We ran hybrid DFT (HSE06) on PdPt3SeTe7 (P1) and found that its calculated band gap is 0.00 eV.
We ran hybrid DFT (HSE06) on the (100) surface of CaCo2BP (I4mm) (3.6 Å film) and found that its calculated band gap is 0.00 eV.